r2SCAN+rVV10 run on bare β-Ga2O3(010), top Ga atom (originally bonded to 3 O) carrying 3 HCOO (the surface has 3 H on its O atoms), 1.37 nm² cell (remark: a state may be metastable; the surface is metastable, as it has a lower form) finished: Bader charge of the Ga atom = 2.02 e, total Bader charge of the ligands = -2.07 e, outward displacement of the Ga atom = 1.80 Å, length of the Ga atom's shortest bond to the surface = 1.88 Å, number of the Ga atom's remaining bonds to the surface = 2
r2SCAN+rVV10 run on GaF3(01-12) with one added GaF3 unit, added Ga atom (originally bonded to 6 F) carrying 3 acac (the surface has 3 F fewer), 2.01 nm² cell (remark: a state may be metastable; crowded by its periodic images) finished: Bader charge of the Ga atom = 2.06 e, total Bader charge of the ligands = -1.73 e, outward displacement of the Ga atom = 0.76 Å, length of the Ga atom's shortest bond to the surface = 1.85 Å, number of the Ga atom's remaining bonds to the surface = 1